Calculated properties

Calculations on the reaction CH4(g) + H* → CH3* + H2(g) (exchange with a surface group; the two bonds swap partners) at a surface Si atom on H-covered 4H-SiC(11-20) (1.07 nm² cell) with r2SCAN+rVV10 yield a length of the new C-Si bond in the product of 1.88 Å.